crystal; case; functional; remark; min. O-Al bond distance [angstrom]; longest O–Al bond length [angstrom]; length of the O-Si bond to the adsorbed species [angstrom]; H···acceptor distance of the hydrogen bond accepted from O [angstrom]
hydroxylated α-Al2O3(0001) surface with 15.3 bridging OH groups per nm²; "surface O atom (bonded to 2 Al, and to Si of the adsorbate; accepting an H bond from O; 0.1 Å above the adsorbate-free surface's top heavy atom; one of 2 alike) beside the adsorbed product of the step O-H* + O-Si(OEt)3* → (O)2Si(OEt)2* + EtOH (earlier: Si(OEt)4 binds at O-H and loses OEt as EtOH), coverage 0.73 × 10¹⁴ cm⁻²"; r2SCAN+rVV10; the product may have lower forms; 1.82; 2.11; 1.60; 2.17